[HSE06 hybrid DFT] GaIn2Sc3N6 [P-3m1], C-for-N substitution (next to 3 Ga and 3 In), 1 of 18 replaced (remark: doubtful: it includes the strain energy of another functional's geometry): energy of substitution = 3.42 eV
[r²SCAN+rVV10] hexagonal perovskite Ta4Ba5O15, Ir-for-Ta substitution (3-fold site), 1 of 4 replaced (remark: doubtful: it includes the strain energy of another functional's geometry): energy of substitution = 8.98 eV
[SevenNet-l3i5 (machine-learned potential)] TiTe2 [P63mc], Bi substituting for Te (site 1 of 2), 1 in 16 (remark: doubtful: it includes the strain energy of another functional's geometry): energy of substitution = 1.46 eV
[DFT-LDA] NbSc2Si2 [P4/mbm], W-for-Nb substitution, 1 of 6 replaced (remark: doubtful: it includes the strain energy of another functional's geometry): energy of substitution = 0.49 eV
[r2SCAN meta-GGA] TaNb2Rh3 [P4/mmm], V substituting for Ta, 1 in 4: energy of substitution = 0.20 eV
[r²SCAN+rVV10] SnCuHf [I4/mmm], Sb-for-Sn substitution, 1 of 10 replaced: energy of substitution = -0.34 eV
[r²SCAN+D4] Hg3STe2 [C2], Sb-for-Te substitution, 1 of 8 replaced: energy of substitution = 0.98 eV
[DFT (PBEsol)] Ca2Zn3InGa4 [C222], Zr substituting for Ca, 1 in 6: energy of substitution = 1.01 eV
[MACE-MPA-0 (machine-learned potential)] rhombohedral Bi [R-3m], substitutional Be, 1 of 32 replaced: energy of substitution = 1.61 eV
[DFT (PBEsol)] Au7In3 [P-3c1], Cu substituting for Au (next to 7 Au and 3 In), 1 in 42: energy of substitution = 0.12 eV
[DFT (PBEsol)] Cd5Hg3Se6Te2 [P1], Bi substituting for Te (next to 2 Cd and 2 Hg), 1 in 4 (remark: doubtful): energy of substitution = 1.46 eV
[DFT (PBEsol)] WH [P-3m1], Ta substituting for W, 1 in 18: energy of substitution = -0.23 eV